Calculated properties

AgAl3AsPTe2 (I212121) was studied in r²SCAN, where its computed band-gap energy equals 0.98 eV. The (11-20) facet of SrAu6Ge (R-3m) (13.7 Å film) was studied in HSE06, where its work function equals 4.71 eV.